| Crystal | Case | Theory | Lowest optical phonon at the zone centre (negative if imaginary) [cm⁻¹] | Mean electronic relative permittivity | Long-wavelength refractive index (mean over directions) | Birefringence (extraordinary less ordinary index) | measured |
|---|---|---|---|---|---|---|---|
| fluorite-type SrCl<sub>2</sub> | -2% equibiaxial strain in (001) | DFT-PBE | 135.9 | 2.921 | 1.709 | 0.006 | unstrained SrCl2 (Fm-3m): refractive index = 1.65 (at 589 nm); unstrained SrCl2 (fluorite, Fm-3m): electronic permittivity = 2.7 (80 K) |